- InGaZnO4 in a low-density amorphous state at 4.75 g/cm³, mean spectrum of 64 random O atoms, no defects, spectrum broadened by 1 eV and calibrated in energy to the experimental ZnO peak: r2SCAN with half a core hole (remark: not checked against measurements; a learned potential made the glass) cross-section at the top of the only O K-edge NEXAFS peak 0.95 Mb
- monoclinic (P21/c) ZrO2 in which Ce takes 12.5% of the metal sites by successively filling neighbouring metal planes normal to the a axis of the polar structure, Zr28Ce4O64 supercell, zero stress: GGA-PBEsol mean static k value at fixed strain 22.3, smallest eigenvalue of the static εr tensor at zero strain change 18.6, intermediate principal static dielectric constant (strain-clamped) 23.0, largest eigenvalue of the static dielectric tensor at fixed strain 25.2
- non-crystalline AlOF, ligand transfer F* + Zn(CH3)2 → CH3* + ZnF(CH3), which hands CH3 to a top Al atom (originally bonded to 4 F and 2 O), surface unit cell of 1.39 nm²: ωB97M-V//r2SCAN+rVV10 (remark: not checked against measurements; one site of one small amorphous model; the starting site has a lower form) pre-reaction adsorption energy, negative for a bound state -0.71 eV, energy of the separated products relative to the separated reactants 1.14 eV, reaction energy with products still adsorbed, relative to the separated reactants -0.56 eV, energy to desorb the gaseous product 1.71 eV
- alpha-Al2O3 (R-3c), complex of yttrium at the aluminum position and carbon at the oxygen position (YAl–CO), q = +3, point group C1: HSE06 at r2SCAN's lattice interatomic distance d_C–O from the defect C, averaged over 2 adjacent O atoms 1.404 Å